{"compound": "Cu", "space_group": "Fm-3m, cubic", "system": "decohesion at a (100) layer of ruthenium atoms substituting for copper, ruthenium sheet concentration 3.92/nm², equivalent to 1 in every 4 primitive planar cells, neutral supercell, split at an interlayer distance of 1.79 Å", "method": "r2SCAN meta-GGA", "traction (at a rigid opening of 2.2 Å) [GPa]": 4.97}
{"compound": "VSi2", "space_group": "P6222, hexagonal", "system": "cleavage fracture on (10-11) planes, C40-type, non-planar (corrugated) cut, the halves interpenetrating by 0.03 Å, both faces Si-terminated", "method": "r2SCAN meta-GGA", "remark": "r2SCAN probably overstates the clean faces' magnetism; this cut was chosen for its relaxed work, and a flat one may break fewer bonds", "traction (at a rigid opening of 0.15 Å) [GPa]": 18.4, "traction (at a rigid opening of 0.3 Å) [GPa]": 29.3, "traction (at a rigid opening of 0.45 Å) [GPa]": 34.5, "traction (at a rigid opening of 0.6 Å) [GPa]": 35.9, "traction (at a rigid opening of 0.8 Å) [GPa]": 34.0, "traction (at a rigid opening of 1.05 Å) [GPa]": 28.6}